First-principles data

Q: What does r2SCAN+rVV10 give for NaSr3NbO6 (space group R-3c)?
A: The B0 is 105 GPa.

Task: estimate the r2SCAN result for Ti2AlSi3 (space group Amm2, #38).
Answer: B0 133 GPa

Task: estimate the r2SCAN result for RbGd2Se6 (space group Immm, #71).
Answer: B0 30 GPa

Q: What does r2SCAN+U give for CdMnTeO6 (space group P312, #149)?
A: The B0 is 135 GPa.

Q: What does r2SCAN+U give for Zn2CoTeO6 (space group R3, #146)?
A: The B0 is 163 GPa.

Q: What does r2SCAN give for TiNi6Ge (space group P4/mmm, #123)?
A: The B0 is 214 GPa.

Task: estimate the r2SCAN result for AgGaAl2 (space group R-3m, #166).
Answer: B0 87 GPa

Task: estimate the r2SCAN+rVV10 result for Lu4SiS3 (space group I4/mmm).
Answer: B0 98 GPa

Q: What does r2SCAN give for BaCaGaF7 (space group P2_1/c, #14)?
A: The B0 is 59 GPa.

Q: What does r2SCAN+rVV10 give for Ca6N3HCl2 (space group P-3m1, #164)?
A: The B0 is 63 GPa.

Task: estimate the r2SCAN result for Dy2ScNbO7 (space group Imma, #74).
Answer: B0 183 GPa

Task: estimate the r2SCAN result for Mo3Rh4 (space group Cmcm, #63).
Answer: B0 289 GPa

Q: What does r2SCAN give for PrNb2Ir2 (space group I4/mmm, #139)?
A: The B0 is 162 GPa.

Q: What does r2SCAN give for Mg5Au2Cd4 (space group Pbam, #55)?
A: The B0 is 60 GPa.

Q: What does r2SCAN+rVV10 give for Tl2S (space group R3, #146)?
A: The B0 is 22 GPa.

Q: What does r2SCAN+U give for Ba6Mn5O16 (space group Cmce, #64)?
A: The B0 is 100 GPa.

Q: What does r2SCAN+rVV10 give for CrNi5 (space group Cmmm, #65)?
A: The B0 is 207 GPa.

Task: estimate the r2SCAN result for AgS2 (space group Pa-3, #205).
Answer: B0 65 GPa

Q: What does r2SCAN+U give for Y16WMo15O48 (space group P-1)?
A: The B0 is 186 GPa.

Task: estimate the r2SCAN result for MgGeP2 (space group I-42d).
Answer: B0 71 GPa

Q: What does r2SCAN give for Pr2Pd2Ag (space group P4/mbm)?
A: The B0 is 78 GPa.

Task: estimate the r2SCAN result for SrTiO3 (space group R-3, #148).
Answer: B0 129 GPa
Experimentally, SrTiO3 (perovskite, cubic, Pm-3m) has a bulk modulus of 172.03 GPa (298 K, isothermal, from single-crystal elastic constants, ultrasonic pulse).

Task: estimate the PBEsol result for Y3TaN4 (space group Cmmm, #65).
Answer: B0 213 GPa

Task: estimate the r2SCAN result for Ag3In3Al (space group R-3).
Answer: B0 64 GPa

Task: estimate the r2SCAN result for Ca3Ir4Ge4 (space group I-43m).
Answer: B0 133 GPa

Task: estimate the r2SCAN result for CaRh2Ge2 (space group I4/mmm, #139).
Answer: B0 113 GPa

Task: estimate the r2SCAN result for Eu3(BO3)2 (space group C2/c, #15).
Answer: B0 87 GPa

Q: What does r2SCAN+rVV10 give for Mg2Cd2Te3Se (space group P-4m2)?
A: The B0 is 43 GPa.

Q: What does r2SCAN give for Au3Zn (space group Pm-3m, #221)?
A: The B0 is 146 GPa.

Q: What does r2SCAN give for Zr5Bi (space group P-62m, #189)?
A: The B0 is 99 GPa.

Q: What does r2SCAN+rVV10 give for Sc4Ge3 (space group I-43d, #220)?
A: The B0 is 89 GPa.

Task: estimate the r2SCAN result for MnTaO4 (space group P-1, #2).
Answer: B0 177 GPa